DFT results

formula  space group  case  method  remark  result
cleavage of the CHCC–CH bond in gas-phase C4H2  -  parent molecule: butadiyne  PBE0-D3(BJ)//ωB97X-D3(BJ)  not checked against measurements  bond dissociation energy at 0 K 8.85 eV
gas-phase reaction MoH4 → MoH3 + H  -  -  PBE0-D3(BJ)  -  d(Mo-H) to the leaving ligand in the reactant 1.687 Å; total Mayer-Wiberg bond order to the leaving ligand 0.95; relaxed force constant of the bond that breaks 214 N/m; Bader fragment charge of the leaving ligand before dissociation -0.36 e; vertical electronic dissociation energy (unrelaxed fragments) 250 kJ mol⁻¹
FeB-type YPt  Pnma  r2SCAN structure, axes b < c < a  LAK + Boltzmann transport with a constant relaxation time  the same calculation in r2SCAN missed its lab check on Hall coefficients for a constant mean free path; a component's sign depends on the scattering that is assumed  ordinary Hall effect (OHE) coefficient in a weak a-axis magnetic field at 295 K (negative for electrons) 1.90 ×10⁻¹⁰ m³/C; weak-field ordinary Hall coefficient at 295 K with the magnetic field along the b axis -0.270 ×10⁻¹⁰ m³/C; low-field ordinary Hall coefficient RH at 295 K for B ∥ c 1.54 ×10⁻¹⁰ m³/C; ordinary Hall coefficient R0 in the weak-field limit at 295 K, averaged over directions (negative for electron-like carriers) 1.06 ×10⁻¹⁰ m³/C
a-In–Ga–Zn–O with cation ratio In:Ga:Zn = 1:4:1  -  O atom (bonded to 1 In and 2 Ga; 2.61 Å from the defect) at an O vacancy (charge 0; the missing O was bonded to 1 In and 1 Ga; nearest metals Ga at 1.6 Å, In at 1.7 Å, Ga at 2.8 Å, Zn at 3.0 Å and Ga at 3.7 Å)  LAK on r2SCAN geometries  such values missed their lab check; a learned potential made the glass  ¹⁷O C_Q 5.55 MHz
a-In–Ga–Zn–O with cation ratio In:Ga:Zn = 3:1:2  -  Zn atom (bonded to 4 O at 1.92 to 2.05 Å), defect-free, quenched sample 3  LAK on r2SCAN geometries  such values missed their lab check; a learned potential made the glass  zinc-67 quadrupolar coupling C_Q 10.9 MHz
amorphous SiO2 with 4.1 OH per nm²  -  reaction toluidine → C7H8N* + H* (by N-H scission, opening one of the surface's Si-O bonds; toluidine = p-toluidine), 1.45 nm² cell  optB88-vdW//r2SCAN+rVV10  r2SCAN+rVV10 missed its lab check on barriers; one patch of a glass that a learned potential made; the slab has a lower form  ΔE‡ (from the adsorbed state) 1.52 eV; energy of the transition state with respect to the separated reactants 0.15 eV
low-density amorphous InGaZnO4 (4.75 g/cm³)  -  H atom (neighbours Ga at 1.65 Å (which has 3 O), Zn at 1.88 Å (3 O), Zn at 2.14 Å (3 O); nearest O at 2.78 and 2.82 Å) at an O vacancy holding one H (charge +1; as H on metal; the missing O was bonded to 1 Ga and 3 Zn; nearest metals Ga at 1.7 Å, Zn at 2.0 Å, Zn at 2.3 Å, Zn at 2.6 Å and Ga at 3.8 Å)  r²SCAN  such values missed their lab check, which had only other elements; a learned potential made the glass  ²H quadrupole coupling constant C_Q 0.057 MHz; EFG tensor asymmetry 0.51
tetragonal (P42/nmc) ZrO2 with Ca on 3.12% of the cation sites and compensating vacancies on 1.56% of the O sites  -  clamped to the polar phase's (001) plane at -3% biaxial strain, in its own lowest orientation, one quasi-random Zr31CaO63 cell  r2SCAN+rVV10  -  mass density ρ 6.113 g/cm^3; effective polar phonon frequency ω_eff 245 1/cm
clean Mo(110)  -  reaction MoO2Cl2 → MoO2Cl* + Cl* at a full inhibitor layer of 3-hexyne (bound by hexyne → C6H9* + ½ H2; 3.3 per nm²), 1.54 nm² cell, gas at 10 Pa  transition-state theory on rev-vdW-DF2//r2SCAN+rVV10  not checked against measurements; from a constrained structure, not a true saddle; the adsorbed precursor is ionized, so this holds only at about one per cell; the top may be a constrained point on the way into the layer; with estimated vibrations  log10 of the net rate per site in s⁻¹ at 250 °C, ignoring competing reactions -3.5; log10 of the net rate per site in s⁻¹ at 400 °C, ignoring competing reactions -2.9; log10 of the net rate per site in s⁻¹ at 550 °C, ignoring competing reactions -2.5
CH3C(C)CHC(C)CH* → CH3C(C)CHC(C)C* + H* on Ru(0001)  -  -  optB88-vdW//rev-vdW-DF2  the same calculation in rev-vdW-DF2 missed its lab check  activation barrier relative to the adsorbed reactant 0.64 eV
amorphous In-Ga-Zn oxide (In:Ga:Zn = 4:1:1)  -  O atom (bonded to 3 In and 1 Zn; 3.86 Å from the defect) at interstitial H (charge -1; as H on metal; nearest metals In at 1.8 Å, In at 2.1 Å, Zn at 2.2 Å, Zn at 2.8 Å and Ga at 3.0 Å)  HSE06 on r2SCAN geometries  such values missed their lab check; a learned potential made the glass; the structure isn't a minimum in HSE06; usually not the lowest form at this charge  ¹⁷O C_Q -2.14 MHz
Σ3 (22-1)/(001)[1-10] asymmetric tilt grain boundary in rock-salt TaC  -  -  LAK + Landauer transport  the same calculation in r2SCAN missed its lab check on pure metals' clean boundaries  area-specific resistance 1.89 fΩ m²; average reflection probability R for electrons incident from the (22-1) grain 69.0 %; average reflection probability R for electrons incident from the (001) grain 63.0 %; Landauer G/A 0.3494 ×10¹⁵ S/m²
C2H5OH adsorbed on bare Cu(111)  -  coverage 1.14 per nm², intact  r2SCAN+rVV10  -  shortest adsorbate–surface O–Cu distance 2.15 Å; largest change in carbon-oxygen bond length on adsorption 0.020 Å
tetragonal (P42/nmc) HfO2 with Sn on 37.5% of the cation sites  -  stress-free, one quasi-random Hf20Sn12O64 cell  GGA-PBEsol  the same calculation in r2SCAN+rVV10 missed its lab check; the tetragonal cell is distorted, and is tetragonal only on average; linear only in small fields  εr^S (static, mean) 35.5; lowest eigenvalue of the clamped static dielectric tensor 17.4; median principal value of the static relative permittivity tensor, constant strain 41.7; largest eigenvalue of the static dielectric tensor at fixed strain 47.5
a free-standing (010) film of 6 cation layers cut from monoclinic (P21/c) Hf0.5Zr0.5O2  -  Hf and Zr in alternate planes, with 1 HCl taken up on each face per 27 Å² cell  r2SCAN on r2SCAN+rVV10 geometries  not checked against measurements  surface energy (mean of both faces, relative to the crystal and free HCl at 0 K) 0.79 J/m2; energy above the monoclinic bulk (space group P21/c), with HCl referenced to the free molecule at 0 K 217.0 meV per cation; adsorption energy per HCl relative to the bare film (negative if favorable) -1.126 eV
Al(CH3CH(CH2)CH3)(Me-amd)_ad → Al(Me-amd)_ad + CH3CH(CH2)CH3_ad on a CoAl(110) slab with a mixed Al/Co top layer  -  Me-amd: N,N'-dimethylacetamidinate  RPBE//rev-vdW-DF2  this method puts whole depositions too far uphill  reaction energy at infinite separation of the adsorbed species -0.45 eV
the gas-phase dissociative ionization e⁻ + CFI3 → CI3⁺ + F + 2 e⁻  -  -  B2GP-PLYP-D3(BJ)//ωB97X-D3(BJ)  this method's mean absolute error is over its lab check's limit  0 K thermochemical threshold energy 11.47 eV
4H-SiC  P63mc  Ba on Si's site, on the 2a site with 4 C neighbours at a mean 1.88 Å  DD-RSH-CAM  -  d_min(Ba–C), q = +2 2.39 Å; Ba displacement from the ideal lattice site, charge state +2 0.01 Å; d_min(Ba–C), q = +1 2.39 Å; Ba displacement from the ideal lattice site, charge state +1 0.11 Å; d_min(Ba–C), q = 0 2.38 Å; Ba displacement from the ideal lattice site, charge state 0 0.15 Å
WO3  P21/c  Hf on W's site  r²SCAN  this charge state isn't settled  Q_Bader(Hf), q = +2 2.72 e; Q_Bader(Hf), q = +1 2.73 e; Q_Bader(Hf), q = -2 2.75 e
silicon  -  Sb_Si-Se_Si complex, net spin 0 μB at charge +1 and 1 μB at charge 0  DD-r2SCAN  it has rearranged away from the named sites  ΔQ in the one-dimensional configuration coordinate diagram (+1/0) 0.96 amu^½ Å; max. atomic displacement, +1/0 0.09 Å
gaseous AlCl(OtBu)⁺  -  singlet, rearranged, cation of: (tert-butoxo)chloroaluminium  ωB97X-D3(BJ)  -  distance between the aluminum and chlorine atoms 2.012 Å; distance between the aluminum and oxygen atoms 1.661 Å
the gas-phase reaction TiCl3(StBu) → TiCl3(SH) + Me2C=CH2  -  -  transition-state theory on ωB97M(2)//ωB97M-V  not checked against measurements; a lower saddle may have been missed  log10 of the high-pressure-limit rate constant in s⁻¹ at 200 °C -2.5; log10 of the high-pressure-limit rate constant in s⁻¹ at 300 °C 0.4; log10 of the high-pressure-limit rate constant in s⁻¹ at 400 °C 2.4
gas-phase dissociative ionization e⁻ + Ge(vinyl)4 → Ge(vinyl)3⁺ + C2H3 + 2 e⁻  -  -  r2SCAN-D4//ωB97X-D3(BJ)  not checked against measurements  0 K thermochemical threshold energy 9.50 eV
zinc(II) oxide  -  Cu_Zn-H_i complex, charge 0, Cs symmetry, local vibrational mode: the 3rd highest of 4, a bend or wag of H across its bond to O  r²SCAN  -  harmonic vibrational wavenumber 765 1/cm; harmonic LVM frequency with one ¹⁶O located 0.99 Å from the defect H replaced by ¹⁸O 762 1/cm